DFT results

With r²SCAN, we obtain for a P_Se center (site 1 of 5) in Cd8Se5Te3 (No. 6) (1 out of 10) a unit cell dimension a of 7.268 Å, a lattice constant b of 4.377 Å, a lattice constant c of 15.52 Å, a ⟨dNN⟩ (dopant site, 4-fold coordination) of 2.503 Å and a relative change in volume per atom of -0.919 %.
Calculations on YBi2Cu3O6 (C2/m) with HSE06 (remark: doubtful: the cell and its end members may not have kept one structure) yield a mixing energy relative to YCuO2 and BiCuO2 in the R-3m structure of -10.55 meV per atom.
Calculations on IrMn3 (111) (No. 221) (film thickness 4.1 Å) with PBEsol yield an E_surf of 2.6 J/m2.
Calculations on In substituting for Ti in corundum-type Ti2O3 (R-3c) (1 in 16) with MS-PBEl yield a DOS within ~0.4 eV of EF of 0.442 states/eV per atom.
With r²SCAN, we obtain for CoGe2 (101) (No. 140) (film thickness 3.8 Å) an average nearest-neighbor distance of 2.366 Å, a film thickness t from the outermost nuclear positions of 2.349 Å and a smallest interatomic separation of 2.349 Å.
With r2SCAN-L, we obtain for ZrMoS2Te2 (P3m1) a DOS within ~0.4 eV of EF of 0.396 states/eV per atom.
With PBEsol, we obtain for Mn2CrSi (110) (No. 225) (film thickness 7.8 Å) (remark: doubtful) an E_surf of 2.9 J/m2.
With PBEsol, we obtain for Al3Cu (No. 164) a DOS within ~0.4 eV of EF of 0.365 states/eV per atom.
With HISS, we obtain for AuMoV2 (110) (No. 123) (film thickness 8.8 Å) an E_vac − EF of 4.5 eV.
Calculations on W2Ta2C3Si (010) (No. 12) (film thickness 6.1 Å) with TM (remark: doubtful: it includes the strain energy of another functional's geometry) yield an E_surf of 2.7 J/m2.
With EAM (force field), we obtain for PtW4Ta5 (110) (No. 123) (film thickness 6.9 Å) an E_surf of 2.2 J/m2.
With r²SCAN, we obtain for Ga2Zr2La (100) (No. 139) (film thickness 8.5 Å) an E_surf of 1.5 J/m2.
Calculations on HgMgS2 (No. 8) with HSE06 yield a calculated Eg of 2.3 eV.
With optB86b-vdW, we obtain for MoW2Ta (010) (No. 44) (film thickness 11.2 Å) an E_vac − EF of 4.9 eV.
With r2SCAN+SOC, we obtain for GaPdZr2 (110) (No. 123) (film thickness 6.4 Å) an E_vac − EF of 4.0 eV.
With r²SCAN, we obtain for Ag2SiTe3 (Cm) a unit cell dimension a of 7.762 Å, a lattice constant b of 13.09 Å, a lattice constant c of 4.350 Å, a density of 5.683 g/cc, an average nearest-neighbor distance of 2.610 Å and an average distance from Te to its 4 nearest neighbors of 2.711 Å.
With HSE06, we obtain for a Sb_Hg center in HgCdTe2 (No. 152) (1 out of 9) a calculated widest band gap in the vicinity of the Fermi level of 1.193 eV and a calculated E_gap (HOMO-LUMO) of 0.000 eV.
Calculations on N substituting for C (next to 3 Nb and 3 Zr) in ZrNb3Al2C2 (P3m1) (1 in 8) with r²SCAN yield an energy of substitution of -1.3 eV.
With vdW-DF2, we obtain for RhPCl2 (No. 156) a lowest zone-centre optic mode frequency (negative when imaginary) of 94.44 cm-1.
With HISS, we obtain for an In_Hg center in SnHgCu2STe3 (No. 8) (1 out of 4) a DOS within ~0.4 eV of EF of 0.149 states/eV per atom.
Calculations on AlV2N (11-20) (No. 194) (film thickness 7.1 Å) with HSE06 yield an E_vac − EF of 3.7 eV.
With SevenNet-0 (machine-learned potential), we obtain for a Co_Cr center in CrNaSe2 (No. 164) (1 out of 9) an energy of substitution of 1.4 eV.
Calculations on PdPtS4 (No. 12) with rVV10 yield an incompressibility of 54 GPa.
With PBEsol, we obtain for InCuCoNb (110) (No. 216) (film thickness 6.5 Å) an E_vac − EF of 4.6 eV.
With LDA, we obtain for MgSiPAs (010) (No. 9) (film thickness 12.4 Å) (remark: doubtful: it includes the strain energy of another functional's geometry) an E_surf of 0.9 J/m2.
Calculations on a neutral Co_Ni center in Co2NiO4 (No. 74) (calculated in a cell of 28 atoms) with optPBE-vdW (remark: doubtful) yield a DOS within ~0.4 eV of EF of 0.478 states/eV per atom, a degree of spin polarisation around EF of -58.76 %, a net magnetic moment of the simulation cell (spin only) of 8.998 μ_B and a highest spin magnetic moment among all atomic sites of 2.371 μ_B.
With r²SCAN, we obtain for a Ni_Al center (11-fold site) in Al3Cu2 (No. 164) (1 out of 18) a DOS within ~0.4 eV of EF of 0.228 states/eV per atom.
Calculations on a Rh_Ni center in spinel Ni2GeO4 (1 out of 8) with vdW-DF (remark: doubtful: it includes the strain energy of another functional's geometry) yield an energy of substitution of 1.7 eV.
Calculations on CdRb2F2Cl2 (100) (No. 139) (film thickness 11.4 Å) with r2SCAN+D3(BJ)-ATM yield an E_surf of 0.4 J/m2.
Calculations on a neutral Al vacancy in In2Al2NAs3 (Amm2) (32-atom cell, from the pure elements) with r2SCAN+D3(BJ) yield an E_form of 3.6 eV.
With SevenNet-l3i5+D3(BJ) (machine-learned potential), we obtain for Sr2YSbO6 (R-3) a volume per atom of 14 A^3/atom.
With HSE06, we obtain for ZnNiBe6 (11-20) (No. 166) (film thickness 5.5 Å) (remark: doubtful: it includes the strain energy of another functional's geometry) an E_surf of 1.8 J/m2.